Computed values

LAK on r²SCAN geometries run on amorphous In-Ga-Zn oxide (In:Ga:Zn = 4:1:1), O atom (bonded to 3 In and 1 Zn; 3.07 Å from the defect) at an O vacancy holding one H (charge -1; as H on metal; the missing O was bonded to 3 In and 1 Ga; nearest metals In at 1.6 Å, In at 1.7 Å, In at 2.5 Å, In at 3.3 Å and In at 3.4 Å) (remark: such values missed their lab check; a learned potential made the glass; it may ionize in a larger cell; metals trap two of the electrons, and in HSE06 such forms are almost never as stable as charge +1) finished: ¹⁷O QCC (C_Q) = 3.29 MHz
r²SCAN run on amorphous InGaZnO4 of low density (4.75 g/cm³), O atom (bonded to 2 In and 1 Ga; 3.03 Å from the defect) at an O vacancy (charge +2; the missing O was bonded to 2 In and 1 Ga; nearest metals In at 1.9 Å, In at 2.5 Å, Ga at 2.7 Å, Ga at 3.4 Å and In at 3.8 Å) (remark: such values missed their lab check; a learned potential made the glass) finished: ¹⁷O QCC (C_Q) = 4.95 MHz, electric-field-gradient (EFG) asymmetry η = 0.60